Q: What does PBEsol ΔSCF on r2SCAN+rVV10 geometries give for a surface Mo atom (bonded to O and 10 Mo, and to 2 O of the adsorbate; 1.0 Å below the adsorbate-free surface's top heavy atom) beside reacted 2,2,6,6-tetramethyl-3,5-heptanedione (enol) (split into C11H19O2 (on Mo) and H (on O)) on Mo(110) surface with a 1/2 ML (2×1) oxygen overlayer in threefold sites (surface coverage 0.55 nm⁻²) (remark: its lab check passed, but had no case like this; other products may be lower)?
A: The Mo 3d5/2 binding energy (referenced to the Fermi level, calibrated to one measured line) is 228.38 eV and the Mo 3d5/2 BE shift from the substrate signal is 0.48 eV.